DFT results

| crystal | system | functional | remark | O 1s binding energy shift in the initial-state approximation, relative to the O mean in the pristine film [eV] | initial-state ΔBE(O 1s) vs. the same atom without the defect [eV] |
|---|---|---|---|---|---|
| non-crystalline InGaZnO4 formed by cooling at 270 kelvin per picosecond | O atom (bonded to 2 In, 1 Ga and 1 Zn; 3.96 Å from the defect) at an O vacancy (charge +2; the missing O was bonded to 2 In and 1 Ga; nearest metals Ga at 2.1 Å, In at 2.4 Å, In at 2.8 Å, Ga at 3.5 Å and In at 3.8 Å) | DFT-r2SCAN | not checked against measurements; a learned potential made the glass; includes a lasting rearrangement of the glass; without the cell's charged background, about 0.2 eV higher per unit of positive charge; with the core hole its sign may differ | 0.58 | 0.34 |
| amorphous In-Ga-Zn oxide (In:Ga:Zn = 4:1:1) | O atom (bonded to 2 In and 2 Ga; 3.54 Å from the defect) at interstitial H (charge +1; as a hydroxyl; nearest metals Ga at 2.4 Å, In at 2.6 Å, In at 2.6 Å, In at 2.9 Å and Ga at 3.2 Å) | DFT-r2SCAN | not checked against measurements; a learned potential made the glass; without the cell's charged background, about 0.2 eV higher per unit of positive charge; with the core hole its sign may differ | 0.13 | -0.05 |
| amorphous In-Ga-Zn oxide (In:Ga:Zn = 1:1:2) | O atom (bonded to 1 In, 1 Ga and 2 Zn; 3.26 Å from the defect) at interstitial H (charge -1; as H on metal; nearest metals Zn at 1.5 Å, In at 2.0 Å, In at 3.3 Å, Zn at 3.6 Å and In at 3.7 Å) | DFT-r2SCAN | not checked against measurements; a learned potential made the glass; usually not the lowest form at this charge; includes a lasting rearrangement of the glass; without the cell's charged background, about 0.2 eV higher per unit of positive charge; with the core hole its sign may differ | -0.40 | -0.01 |
| amorphous In-Zn oxide (In:Zn = 1:3) | O atom (bonded to 4 Zn; to 5 Zn without the defect; 1.77 Å from the defect) at an O vacancy holding two H (charge +2; as one H on metal and a hydroxyl; the missing O was bonded to 2 In and 2 Zn; nearest metals Zn at 1.8 Å, Zn at 2.3 Å, In at 2.5 Å, In at 2.6 Å and Zn at 2.8 Å) | DFT-r2SCAN | not checked against measurements; a learned potential made the glass; without the cell's charged background, about 0.2 eV higher per unit of positive charge; with the core hole its sign may differ | 0.29 | 0.18 |
| amorphous gallium-zinc oxide (2:1 Ga:Zn) | O atom (bonded to 2 Ga and 1 Zn; 3.40 Å from the defect) at an O vacancy holding two H (charge 0; as two H on metals; the missing O was bonded to 3 Ga; nearest metals Ga at 1.9 Å, Ga at 2.0 Å, Ga at 2.4 Å, Ga at 3.3 Å and Ga at 3.4 Å) | DFT-r2SCAN | not checked against measurements; a learned potential made the glass; with the core hole its sign may differ | 0.23 | -0.03 |
| amorphous In-Ga-Zn oxide (In:Ga:Zn = 2:1:1) | O atom (bonded to 2 In and 1 Ga; 2.41 Å from the defect) at interstitial H (charge -1; as H on metal; nearest metals Ga at 1.5 Å, In at 2.3 Å, In at 2.9 Å, In at 3.1 Å and In at 3.3 Å) | DFT-r2SCAN | not checked against measurements; a learned potential made the glass; usually not the lowest form at this charge; includes a lasting rearrangement of the glass; without the cell's charged background, about 0.2 eV higher per unit of positive charge; with the core hole its sign may differ | 0.16 | 0.27 |
| amorphous mixed oxide of indium, gallium and zinc in the atomic proportions 10:1:1 | O atom (bonded to 3 In; to 3 In and 1 Ga without the defect; 2.30 Å from the defect) at interstitial H (charge -1; as a hydroxyl; nearest metals In at 2.6 Å, Ga at 2.7 Å, In at 2.7 Å, In at 2.7 Å and In at 2.8 Å) | DFT-r2SCAN | not checked against measurements; a learned potential made the glass; it may ionize in a larger cell; metals trap two of the electrons, and in HSE06 such forms are almost never as stable as charge +1; without the cell's charged background, about 0.2 eV higher per unit of positive charge; with the core hole its sign may differ | -0.65 | -0.38 |
| amorphous mixed oxide of indium, gallium and zinc in the atomic proportions 5:1:3 | O atom (bonded to 3 In and 1 Zn; 3.62 Å from the defect) at interstitial H (charge -1; as H on metal; nearest metals In at 1.8 Å, In at 2.1 Å, Zn at 2.3 Å, In at 3.2 Å and In at 3.3 Å) | DFT-r2SCAN | not checked against measurements; a learned potential made the glass; usually not the lowest form at this charge; includes a lasting rearrangement of the glass; without the cell's charged background, about 0.2 eV higher per unit of positive charge; with the core hole its sign may differ | 0.04 | -0.04 |
| amorphous gallium-zinc oxide (1:2 Ga:Zn) | O atom (bonded to 1 Ga and 3 Zn; 2.92 Å from the defect) at an O vacancy (charge 0; the missing O was bonded to 4 Zn; nearest metals Zn at 1.5 Å, Zn at 1.5 Å, Zn at 1.8 Å, Ga at 2.9 Å and Zn at 3.0 Å) | DFT-r2SCAN | not checked against measurements; a learned potential made the glass; with the core hole its sign may differ | 0.33 | 0.16 |
| amorphous mixed oxide of indium, gallium and zinc in the atomic proportions 5:1:6 | O atom (bonded to 1 In and 2 Zn; 3.87 Å from the defect) at interstitial H (charge +1; as a hydroxyl; nearest metals Zn at 2.2 Å, Zn at 2.3 Å, Zn at 2.4 Å, In at 2.8 Å and In at 2.9 Å) | DFT-r2SCAN | not checked against measurements; a learned potential made the glass; without the cell's charged background, about 0.2 eV higher per unit of positive charge; with the core hole its sign may differ | 0.19 | 0.13 |
| amorphous mixed oxide of indium, gallium and zinc in the atomic proportions 2:1:3 | O atom (bonded to 1 In, 1 Ga and 1 Zn; 3.24 Å from the defect) at an O vacancy holding one H (charge +1; as H on metal; the missing O was bonded to 2 In, 1 Ga and 1 Zn; nearest metals In at 2.1 Å, In at 2.3 Å, Ga at 2.3 Å, Zn at 3.0 Å and Zn at 3.4 Å) | DFT-r2SCAN | not checked against measurements; a learned potential made the glass; without the cell's charged background, about 0.2 eV higher per unit of positive charge; with the core hole its sign may differ | -0.15 | 0.08 |
| amorphous mixed oxide of indium, gallium and zinc in the atomic proportions 1:2:1 | O atom (bonded to 2 In and 1 Zn; 3.61 Å from the defect) at interstitial H (charge -1; as H on metal; nearest metals In at 1.8 Å, Ga at 2.2 Å, Ga at 2.7 Å, Zn at 3.1 Å and In at 3.1 Å) | DFT-r2SCAN | not checked against measurements; a learned potential made the glass; usually not the lowest form at this charge; without the cell's charged background, about 0.2 eV higher per unit of positive charge; with the core hole its sign may differ | -0.70 | -0.02 |
| amorphous In-Ga-Zn oxide (In:Ga:Zn = 3:1:2) | O atom (bonded to 2 In and 2 Zn; 3.44 Å from the defect) at interstitial H (charge -1; as H on metal; nearest metals In at 1.8 Å, Ga at 2.2 Å, Zn at 2.3 Å, In at 3.1 Å and In at 3.3 Å) | DFT-r2SCAN | not checked against measurements; a learned potential made the glass; usually not the lowest form at this charge; without the cell's charged background, about 0.2 eV higher per unit of positive charge; with the core hole its sign may differ | 0.34 | -0.02 |
| amorphous mixed oxide of indium, gallium and zinc in the atomic proportions 1:3:2 | O atom (bonded to 2 Ga and 1 Zn; 2.74 Å from the defect) at an O vacancy (charge 0; the missing O was bonded to 1 In and 3 Ga; nearest metals Ga at 1.4 Å, Ga at 1.5 Å, Ga at 2.4 Å, In at 2.4 Å and Ga at 3.2 Å) | DFT-r2SCAN | not checked against measurements; a learned potential made the glass; with the core hole its sign may differ | 0.08 | 0.20 |
| Ga2O3 with an amorphous structure | O atom (bonded to 3 Ga; 2.95 Å from the defect) at an O vacancy (charge 0; the missing O was bonded to 3 Ga; nearest metals Ga at 1.5 Å, Ga at 1.6 Å, Ga at 2.2 Å, Ga at 3.4 Å and Ga at 3.5 Å) | DFT-r2SCAN | not checked against measurements; a learned potential made the glass; with the core hole its sign may differ | -0.21 | -0.19 |